NaLiCdSnS₃Se (P1) / WC (remark: doubtful) / hole eff. mass (directional harmonic avg.): 1.874 m_0
KSbF6 (R-3) / PBEsol (remark: doubtful) / hole eff. mass (directional harmonic avg.): 7.606 m_0